Computed values

crystal  system  functional  remark  σ_surf along the 7.55 Å cell vector (tension-positive convention) [N/m]  surface stress in the in-plane direction orthogonal to the 7.55 Å edge of the surface cell (positive values tensile) [N/m]  absolute off-diagonal component of the surface stress tensor, with one axis along the 7.55 Å cell edge [N/m]
self-supporting (101)-cut sheet of tetragonal anatase (I41/amd) TiO2 made up of 4 layers of cations  2×1 cell, with 1 H2O taken up on each face per 39 Å² cell  r2SCAN+rVV10  not checked against measurements  2.68  2.04  0.01